DFT results

## beta-gallium(III) oxide [C2/m], Ga vacancy (V_Ga), charge +2, spin 3/2, on the Ga site with 4 O at a mean 1.84 Å, about C1 symmetry, nucleus: Ga with 4 O at 1.83 to 1.87 Å, 6.17 Å from the atom with the most spin, mean of 2 alike
r2SCAN on HSE06 geometries results
remark: a lower, rearranged state exists; the state is in doubt; the ground state is unsure; the isotropic part lacks core polarization; in a test radical the isotropic part was over 25% off the all-electron value
isotropic hyperfine parameter a(⁶⁹Ga): -16.9 MHz
dipolar hyperfine coupling T(⁶⁹Ga) (A∥ = A_iso + 2T): 0.41 MHz

## hexagonal gallium nitride, Pt-on-Ga substitution (Pt_Ga), charge 0, spin 3/2, about C3v symmetry, nucleus: Ga with 4 N at 1.93 to 1.95 Å, 3.2 Å from the atom with the most spin, mean of 3 alike
HSE results
remark: the isotropic part lacks core polarization
isotropic hyperfine parameter a(⁶⁹Ga): -1.59 MHz
dipolar hyperfine coupling T(⁶⁹Ga) (A∥ = A_iso + 2T): 0.88 MHz